C13H16O5 (C2) by r2SCAN+rVV10 => electron mass (along b) 1.7 m_e, electron mass (along a) 11 m_e
Ba3Ga3N5 (#15) by r2SCAN => electron mass (along b) 0.33 m_e, electron mass (at 3° from a) 0.34 m_e, electron mass (at 3° from the normal to the ab plane) 0.41 m_e